NiZrGeAs (space group P4/nmm); GAM (remark: doubtful: it includes the strain energy of another functional's geometry); E_f -0.50 eV atom⁻¹
SiSe₂ (space group P2₁/c); HSE06+D3(BJ); E_f -0.50 eV atom⁻¹; vs measured: SiSe2 (phase not stated): formation enthalpy = -177.6 kJ/mol (single crystal, 298.15 K, fluorine combustion calorimetry)
RbSr₂O₆I (space group R-3), S_I, 1 out of 4; r2SCAN+D3(BJ); M_tot per cell 1 μ_B; largest local spin magnetic moment μ_spin 0.155 μ_B
Nb₃Se₄ (space group P6₃/m); r2SCAN+SOC; average DOS within approximately ±0.4 eV of the Fermi level 0.418 states/eV per atom
(110) KAuC₂ surface (space group P4/mmm), 12.0-Å-thick slab; HSE12; calculated band-gap energy 3.19 eV
AuCuZn2 (space group Pmmn), (100) surface, 11.0 Å film; HSE06 (remark: doubtful: it includes the strain energy of another functional's geometry); surface energy 0.92 J m⁻²
ZrVN₂ (space group P4/mmm); v2-sregTM; average DOS within approximately ±0.4 eV of the Fermi level 0.526 states/eV per atom; DOS spin polarization near EF 47.48 %; largest local spin magnetic moment μ_spin 1.644 μ_B
MgGeP₂ (space group I-42d), Ni_Ge, 1 out of 8; PBEsol (remark: doubtful); substitution energy 1.54 eV